First-principles data

## CoNiSi (space group F-43m), (110) surface, 3.8 Å film
PBE results
average distance from each atom to its closest neighbor: 2.304 angstrom
z_max − z_min of the slab's atomic positions: 2.363 angstrom
shortest nearest-neighbor distance: 2.294 angstrom

## orthorhombic PdS2, sheet, 1 layer
rev-vdW-DF2 results
conduction band minimum below the vacuum level: 4.50 eV

## 2H-SnS2 (space group P-3m1)
PBE0@PBE results
computed minimum direct band gap: 3.280 eV
experiment: smallest direct gap 2.88 eV (CdI2 type, single crystal, forbidden direct transitions, optical absorption)

## Ti2Ag(110) surface (space group I4/mmm, No. 139), 12.1 Å film
LDA results
average distance from each atom to its closest neighbor: 2.731 angstrom
z_max − z_min of the slab's atomic positions: 9.916 angstrom
shortest nearest-neighbor distance: 2.675 angstrom

## Al4N3P (space group P3m1), (11-20) surface, 4.9 Å film
PBEsol results
average distance from each atom to its closest neighbor: 1.896 angstrom
z_max − z_min of the slab's atomic positions: 4.434 angstrom
shortest nearest-neighbor distance: 1.794 angstrom

## ordered Ge0.4Si0.6(001) surface (space group C2/m, No. 12), 10.6 Å film, hydrogen-capped
HSE06@PBE results
computed minimum direct band gap: 1.810 eV

## AuCuIn8(010) surface (space group C222, No. 21), 11.9 Å film
PBE results
density of electronic states g(E) within roughly 0.2 eV on either side of the Fermi level: 0.492 states/eV per atom

## Cu (space group Fm-3m), neutral Cu vacancy, 27-atom cell
LDA results
density of electronic states g(E) within roughly 0.4 eV on either side of the Fermi level: 0.277 states/eV per atom

## ordered Ga0.2Al0.8As (space group Cm, No. 8)
r2SCAN results
remark: doubtful
electron band mass: 0.33 m₀

## ordered In1.5Ga0.5S3 (space group R3, No. 146)
PBE results
E_f: -0.52 eV atom⁻¹

## ordered In0.5Ga0.5AlO3 (space group R3, No. 146), neutral interstitial lithium atom, 40-atom cell, from the pure elements
PBEsol results
defect formation enthalpy ΔHf: 0.86 eV

## LiAgReI6 (space group R3, No. 146), sheet, 1 layer
r2SCAN results
conduction band minimum below the vacuum level: 4.94 eV

## Bi4Te3S3, sheet
LAK results
conduction band minimum below the vacuum level: 4.78 eV

## Cd3SeTe2 (space group Cm, No. 8), substitutional antimony on the selenium site, 1 in 5
revPBE+D3 results
remark: doubtful
total magnetization of the cell: 0.238 μB
highest spin magnetic moment among all atomic sites: 0.078 μB

## SnGeSe2 (space group Pmc21), sheet, 2 layers
rVV10 results
average distance from each atom to its closest neighbor: 2.665 angstrom
thickness between the outermost atoms: 8.578 angstrom
average interlayer spacing: 5.764 angstrom

## V2H (space group I4_1/amd, No. 141), substitutional nickel on the vanadium site, 6.25% Ni
PBEsol results
unit cell dimension a: 5.798 angstrom
lattice constant c: 6.582 angstrom
avg. dopant–NN distance: 1.793 angstrom
volume change per atom: -0.996 %

## rock salt MgS(001) surface, 7.8 Å film
PBE results
E_surf: 0.42 J m⁻²

## ZrTaC2 (space group R-3m, No. 166), neutral antisite zirconium on the tantalum sublattice, 28-atom cell
PBEsol results
mean radial shift ⟨Δr⟩ of the defect's first neighbours (negative if inward): 0.048 angstrom
maximum host-atom displacement Δr_max: 0.049 angstrom

## Hf2TiC3 (space group P-3m1, No. 164)
PET-OMat-S (machine-learned potential) results
atomic volume: 11.8 Å3/atom

## HfZrC2 (space group R-3m), neutral Zr-on-Hf antisite, 28-atom cell, from the pure elements
PBE results
remark: doubtful: it includes the strain energy of another functional's geometry
defect formation enthalpy ΔHf: 0.09 eV

## CoCu2 (space group I4/mmm, No. 139)
PBEsol results
E_f: 0.13 eV atom⁻¹

## Cd2Zn2Se3Te (space group Cm), (010) surface, 4.2 Å film
PBE+D3 results
ionization energy: 5.82 eV

## rock salt LiCl(001) surface, 7.6 Å film
revTPSS results
computed band gap: 6.14 eV
experiment: bulk LiCl (rock salt, Fm-3m): band gap 9.4 eV (mostly low-temperature values)

## ScInAlAs3 (space group P3m1, No. 156), substitutional carbon on the arsenic site (next to 3 In and 3 Sc), 16.7% C
LDA results
density of electronic states g(E) within roughly 0.4 eV on either side of the Fermi level: 0.365 states/eV per atom

## orthorhombic tridymite (SiO2) (space group C2221), (110) surface, 4.4 Å film
LDA results
conduction band minimum below the vacuum level: 3.39 eV
experiment: SiO2 (amorphous): electron affinity 0.9 eV (298 K)

## TiMoS2Te2 (space group P-6m2), Nb substituting for Mo, 25% Nb
PBE+D3(BJ) results
density of electronic states g(E) within roughly 0.4 eV on either side of the Fermi level: 0.679 states/eV per atom
spin polarisation in the vicinity of the Fermi level: 10.21 %
total magnetization of the cell: 0.814 μB
highest spin magnetic moment among all atomic sites: 0.196 μB

## ordered Hf0.5Ti0.5Ge(010) surface (space group Amm2, No. 38), 7.6 Å film
PBEsol results
E_surf: 1.80 J m⁻²

## ordered Hf0.5Ti0.5Si (space group P2_1/m, No. 11)
PBE results
density of electronic states g(E) within roughly 0.4 eV on either side of the Fermi level: 0.368 states/eV per atom

## In2Ga3PAs4 (space group I-4m2)
PET-OMat-S (machine-learned potential) results
E_f: -0.28 eV atom⁻¹

## GeSb2SeTe3 (space group R3m), sheet, 1 layer
r2SCAN+rVV10 results
remark: doubtful: it includes the strain energy of another functional's geometry
E_f: -0.08 eV atom⁻¹

## chalcopyrite ZnSnP2 (space group I-42d, No. 122)
GLLB-SC results
computed minimum direct band gap: 1.680 eV
experiment: band gap 1.45 eV (chalcopyrite)

## BN (space group P-6m2, No. 187), sheet, 3 layers
PBEsol results
ionization energy: 5.85 eV